Calculated properties

cubic diamond (carbon), V_C-Si_C pair, charge -1, spin 1/2, about C2h symmetry, nucleus: C with 3 C at 1.51 to 1.54 Å and 1 Si at 1.98 Å, with the most spin, mean of 4 alike / r2SCAN on HSE06 geometries (remark: in a test radical the isotropic part was over 25% off the all-electron value) / isotropic ¹³C hyperfine coupling a: 69.2 MHz / axial ¹³C hyperfine coupling b (A∥ = a + 2b): 18.2 MHz
3C-silicon carbide, Al_Si-Al_Si pair, 3C polytype, charge -1, spin 1/2, about C2v symmetry, nucleus: C with 2 Si at 1.83 Å and 2 Al at 2.01 Å, with the most spin / DD-PBE0 on HSE06 geometries / isotropic ¹³C hyperfine coupling a: 21.9 MHz / axial ¹³C hyperfine coupling b (A∥ = a + 2b): 35.2 MHz / net spin on the atom (in its Voronoi cell): 0.362 electrons